Calculated properties

crystal & case & theory & remark & result \\
\hline
a-HfO$_2$ (6.7 OH/nm²) & reaction O-H* + HfCp(NMe2)3 → O-Hf(C5H5)(NMe2)2* + HNMe2 (HfCp(NMe2)3 = (cyclopentadienyl)tris(dimethylamido)hafnium) at a full inhibitor layer of methanesulfonic acid (bound by MeSO3H + OH* → CH3SO3* + H2O; 4.2 per nm²), lateral cell area 1.19 nm², under 10 Pa of gas & transition-state theory on r2SCAN+rVV10 & not checked against measurements; a higher saddle may lie on the way; an unconfirmed saddle; one patch of a glass that a learned potential made; with estimated vibrations & log10 of the prefactor of the reaction from the adsorbed state in s⁻¹ (250 °C) 8.1; log10 of the rate constant of the reaction from the adsorbed state in s⁻¹ (250 °C) -16.5 \\
a-TiO$_2$ (4.1 OH/nm²) & reaction MoCl5 → MoCl4* + Cl* at a full inhibitor layer of 3-hexyne (bound by hexyne + H* → C6H11*; 2.7 per nm²), lateral cell area 1.46 nm², under 10 Pa of gas & transition-state theory on r2SCAN+rVV10 & not checked against measurements; from a constrained structure, not a true saddle; one patch of a glass that a learned potential made; with estimated vibrations & log10 of the prefactor of the reaction from the adsorbed state in s⁻¹ (400 °C) 13.2; log10 of the rate constant of the reaction from the adsorbed state in s⁻¹ (400 °C) 7.2 \\
a-Al$_2$O$_3$ (7.2 OH/nm²) & reaction O-H* + MoCl5 → O-MoCl4* + HCl at a full inhibitor layer of CF3COOH (bound by CF3COOH + OH* → C2O2F3* + H2O; 3.6 per nm²), less one molecule per cell,, lateral cell area 1.11 nm², under 10 Pa of gas & transition-state theory on r2SCAN+rVV10 & not checked against measurements; one patch of a glass that a learned potential made; the slab has a lower form; with estimated vibrations & log10 of the prefactor of the reaction from the adsorbed state in s⁻¹ (400 °C) 13.2 \\
bare W(110) slab & reaction AlCl3 → AlCl2* + Cl* at a full inhibitor layer of aniline (bound by aniline → C6H6N* + ½ H2; 2.0 per nm²), less one molecule per cell,, lateral cell area 1.48 nm², under 10 Pa of gas & transition-state theory on r2SCAN+rVV10 & not checked against measurements; with estimated vibrations & log10 of the prefactor of the reaction from the adsorbed state in s⁻¹ (250 °C) 13.1; log10 of the rate constant of the reaction from the adsorbed state in s⁻¹ (250 °C) 12.3 \\
bare Co(0001) slab & reaction [C2H5O]* + Hf(NMe2)4 → NMe2* + [C2H5O]Hf(NMe2)3 (Hf(NMe2)4 = tetrakis(dimethylamido)hafnium) at a full inhibitor layer of ethanol (bound by EtOH → C2H5O* + ½ H2; 5.4 per nm²), less one molecule per cell,, lateral cell area 1.47 nm², under 10 Pa of gas & transition-state theory on r2SCAN+rVV10 & not checked against measurements; an unconfirmed saddle; the reference layer relaxed to a lower form; with estimated vibrations & log10 of the prefactor of the reaction from the adsorbed state in s⁻¹ (250 °C) 9.9; log10 of the rate constant of the reaction from the adsorbed state in s⁻¹ (250 °C) -3.3 \\
a-SiO$_2$ (4.1 OH/nm²) & reaction MoF6 → MoF5* + F* at a full inhibitor layer of acetic acid (bound by AcOH + OH* → C2H3O2* + H2O; 3.4 per nm²), lateral cell area 1.45 nm², under 10 Pa of gas & transition-state theory on r2SCAN+rVV10 & not checked against measurements; an unconfirmed saddle; one patch of a glass that a learned potential made; the slab has a lower form; with estimated vibrations & log10 of the prefactor of the reaction from the adsorbed state in s⁻¹ (400 °C) 13.2; log10 of the rate constant of the reaction from the adsorbed state in s⁻¹ (400 °C) 2.2 \\
bare Cu(111) slab & reaction Hf(NEtMe)4 → Hf(NEtMe)3* + NEtMe* (Hf(NEtMe)4 = tetrakis(ethylmethylamido)hafnium) at a full inhibitor layer of pyridine (bound by pyridine → C5H4N* + ½ H2; 4.7 per nm²), lateral cell area 1.48 nm², under 10 Pa of gas & transition-state theory on r2SCAN+rVV10 & not checked against measurements; a surface atom is drawn up, over an unknown barrier; from a constrained structure, not a true saddle; with estimated vibrations & log10 of the prefactor of the reaction from the adsorbed state in s⁻¹ (250 °C) 10.9; log10 of the rate constant of the reaction from the adsorbed state in s⁻¹ (250 °C) -25.0 \\
amorphous Si3N4 with 4.3 NH2 and 4.3 NH per nm² & reaction N-H* + MoO2Br2 → N-MoOBr2(OH)*, 1.16 nm² cell, gas at 10 Pa & transition-state theory on r2SCAN+rVV10 & this method missed its lab check on sticking probabilities; a lower path may exist; its edge-sharing tetrahedra may be unusually reactive; one patch of a glass that a learned potential made; the slab has a lower form; with estimated vibrations & log10 of the prefactor of the reaction from the adsorbed state in s⁻¹ (250 °C) 12.5; log10 of the rate constant of the reaction from the adsorbed state in s⁻¹ (250 °C) 5.0 \\
bare C54 TiSi$_2$(001) surface & reaction Ru(dmpd)2 → Ru(dmpd)* + dmpd* (with further changes of bonds; Ru(dmpd)2 = bis(2,4-dimethylpentadienyl)ruthenium), lateral cell area 1.57 nm², under 10 Pa of gas & transition-state theory on r2SCAN+rVV10 & this method missed its lab check on sticking probabilities; a higher saddle may lie on the way; crowded by its periodic images; includes a rearrangement of the surface; other bonds change too; the adsorbed molecule has a nearly broken bond; the saddle may be that of another motion; the slab has a lower form; with estimated vibrations & log10 of the prefactor of the reaction from the adsorbed state in s⁻¹ (250 °C) 11.6; log10 of the rate constant of the reaction from the adsorbed state in s⁻¹ (250 °C) -4.8 \\
H-terminated Si(100)-(2×1), one H per surface dimer atom & reaction Si-H* + MoO2Br2 → Si-Br* + MoHO2Br, lateral cell area 1.18 nm², under 10 Pa of gas & transition-state theory on r2SCAN+rVV10 & this method missed its lab check on sticking probabilities; with estimated vibrations & log10 of the prefactor of the reaction from the adsorbed state in s⁻¹ (250 °C) 12.0; log10 of the rate constant of the reaction from the adsorbed state in s⁻¹ (250 °C) 2.3 \\
amorphous WO3 with 4.1 OH per nm² (a model of tungsten's native oxide) & reaction O-H* + MoO2Cl2 → O-MoO2Cl* + HCl at a full inhibitor layer of butanethiol (bound by BuSH + OH* → C4H9S* + H2O; 4.1 per nm²), less one molecule per cell,, 1.46 nm² cell, gas at 10 Pa & transition-state theory on r2SCAN+rVV10 & not checked against measurements; one patch of a glass that a learned potential made; with estimated vibrations & log10 of the prefactor of the reaction from the adsorbed state in s⁻¹ (400 °C) 13.2; log10 of the rate constant of the reaction from the adsorbed state in s⁻¹ (400 °C) 4.4 \\
bare Ru(0001) slab & reaction Hf(OtBu)4 → C16H35HfO4* + H* (by C-H scission; Hf(OtBu)4 = tetrakis(tert-butoxo)hafnium) at a full inhibitor layer of acetylacetone (enol) (bound by Hacac → C5H7O2* + ½ H2; 2.5 per nm²), lateral cell area 1.57 nm², under 10 Pa of gas & transition-state theory on r2SCAN+rVV10 & not checked against measurements; the inhibitors move aside, over an unknown barrier; with estimated vibrations & log10 of the prefactor of the reaction from the adsorbed state in s⁻¹ (250 °C) 11.4; log10 of the rate constant of the reaction from the adsorbed state in s⁻¹ (250 °C) -5.6 \\